The point defect H_i⁰ in intermetallic RuPt2 (#139) (27-site supercell) was studied in r2SCAN+SOC, where its density of states within about 0.4 eV of the Fermi level equals 1.211 states/eV per atom.

intermetallic Cu3Sn (#139) was studied in r2SCAN+rVV10, where its density of states within about 0.4 eV of the Fermi level equals 0.250 states/eV per atom.